Computed values

TiPt3Ag2 [Cmmm] | DFT-PBEsol | volume: 15.4 Å³ per atom
tetragonal ordered Si0.125Ge0.875 [#115], +3% strain applied along the [001] axis | DFT-HSE06 | calculated band gap: 0.60 eV
tetragonal GeO6Sn2Zn3 [#99], under 3 GPa pressure | DD-r²SCANH | calculated band gap: 2.37 eV
BaZnSb2 [P4/nmm], +0.8% biaxial strain in the (001) plane | MS-B86bl | density of states within about 0.2 eV of the Fermi level: 0.163 states/eV per atom
tetragonal AgCo15Sn4 [#123] | DFT-r2SCAN (remark: doubtful) | bulk modulus: 141 GPa
monoclinic AgAuIn5Pd5 [#8], (100) biaxial strain, ε = -1% | DFT-r2SCAN | volume: 20.3 Å³ per atom
cubic cesium thallium trichloride [#221] | DFT (LDA) | density of states within about 0.2 eV of the Fermi level: 0.194 states/eV per atom
orthorhombic AsNO [#24], lattice fixed to that of PNO | DFT-HSE06 | mean electron effective mass: 0.41 electron masses
BaRa2In3Si3H3 [R3] | LAK | hole mass (harmonic mean over directions): 0.150 m_e
hexagonal Al2FeTa6 [#189] | DFT-r2SCAN | volume: 16.7 Å³ per atom
trigonal Ag2RbTe2Tl [#164] | DFT-HSE06 | calculated band gap: 1.13 eV
rhombohedral barium hafnium sulfide [#148] | DFT-r2SCAN | median energy of the optical transitions: 6.019 eV